With MACE-MPA-0 (machine-learned potential), we obtain for scheelite-type KTcO4 (I41/a) (remark: without LO-TO splitting) a top zone-centre optical mode of 911 1/cm.
Calculations on a freestanding sheet of GaSb with PBEsol (remark: without LO-TO splitting) yield a top zone-centre optical mode of 191 1/cm.
Calculations on cubic ScLiSn (F-43m, cubic) with PBE (remark: without LO-TO splitting) yield a top zone-centre optical mode of 440 1/cm.
Calculations on a freestanding sheet of HfSe2 (uniaxial strain εyy = +0.8%, y in-plane and ⊥ shortest lattice vector) with PBEsol (remark: without LO-TO splitting) yield a top zone-centre optical mode of 226 1/cm.